Simulation summary

[r²SCAN shifted to the HSE06 gap] MnHC2O3 (space group P2_1/c): n(589 nm) at 5° from the a axis = 1.77, refractive index for 589 nm light polarised parallel to the b-axis = 2.04, n(589 nm) nearly ⊥ ab = 2.22
[r²SCAN shifted to the HSE06 gap] GaFeNd3Se7 (space group P6_3) (remark: 4f levels left out): calculated optical absorption onset relative to Eg = 0.25 eV, threshold energy for direct absorption of 10 per micrometer = 3.22 eV, direct absorption coefficient at 589 nm = 0.00 per μm, ideal PCE at 0.5 μm absorber thickness (direct transitions only) = 7.4 %
[r2SCAN] Mo2Ho2C3 (space group C2/m): Bader volume averaged over Ho sites = 15.3 Å^3, Bader volume averaged over Mo sites = 16.1 Å^3, Bader volume averaged over C sites = 13.2 Å^3
[r2SCAN] Au2Sr4N (space group I4/mmm): K0 = 40 GPa
[r²SCAN+rVV10] CuC5N2H5I (space group P-1): elastic stiffness constant C11 = 23.6 GPa, elastic stiffness constant C12 = 13.0 GPa, elastic stiffness constant C13 = 16.8 GPa, elastic stiffness constant C22 = 28.7 GPa, elastic stiffness constant C23 = 31.1 GPa, elastic stiffness constant C33 = 57.4 GPa
[r2SCAN] TiZrO4 (space group C2/m): energy spacing of the two uppermost valence bands = 0.04 eV
[r2SCAN] CrV4Ti (space group P2_1/m): electric field gradient Vzz at Ti = 1.08 ×10²¹ V/m², EFG asymmetry (Ti) = 0.73, size of the Ti NMR quadrupolar coupling CQ = 6.46 MHz, highest NQR transition frequency for Ti = 1.31 MHz, electric field gradient Vzz at Cr = 1.11 ×10²¹ V/m², EFG asymmetry (Cr) = 0.05
[r²SCAN+rVV10] Bi3La (space group Cmcm): electric field gradient Vzz at La = 5.40 ×10²¹ V/m², EFG asymmetry (La) = 0.32, size of the La NMR quadrupolar coupling CQ = 26.9 MHz, highest NQR transition frequency for La = 5.70 MHz
[r2SCAN] AlCuTeSe (space group Cc): elastic stiffness constant C11 = 107 GPa, elastic stiffness constant C12 = 29.3 GPa, elastic stiffness constant C13 = 51.5 GPa, elastic stiffness constant C22 = 106 GPa, elastic stiffness constant C23 = 51.3 GPa, elastic stiffness constant C33 = 88.7 GPa
[r2SCAN] Ga2Cu2Sc2La (space group R-3m): Cu–Ga nearest-neighbor distance = 2.51 Å, Sc–Cu nearest-neighbor distance = 2.73 Å, La–Ga nearest-neighbor distance = 3.32 Å
[r2SCAN] CoSn-type InNi: lightness (L*) = 79, CIE a* = 1, colour coordinate b* = 10, C* (CIELAB color) = 10
[r2SCAN] Ca2CN2F2 (space group P-3m1): K0 = 81 GPa